DFT results

ferroelectric LiNbO3, Co dopant on a Nb site, with the pure elements as reservoirs; rev-vdW-DF2 with HSE06 band edges (remark: not checked against measurements); defect formation energy with EF halfway between the VBM and CBM 7.94 eV; equilibrium charge state for a mid-gap Fermi level -2 e
YAG (Y3Al5O12) (No. 230), Ir dopant on an Al site, on the 16a site with 6 O neighbours at a mean 1.92 Å, with the pure elements as reservoirs; HSE06 (remark: a hybrid suits this metal reservoir poorly; not checked against measurements); defect formation energy with EF halfway between the VBM and CBM 6.79 eV; equilibrium charge state for a mid-gap Fermi level 0.00 e; E_form at the VBM (q = +3) 2.44 eV; E_form at the VBM (q = +2) 2.79 eV; E_form at the VBM (q = +1) 4.18 eV; E_form at the VBM (q = 0) 6.79 eV